{"compound": "CaMgAu₆", "space_group": "P4/mmm, tetragonal", "method": "r2SCAN", "quadrupole coupling size (Mg) [MHz]": 1.11, "highest NQR line (Mg) [MHz]": 0.333}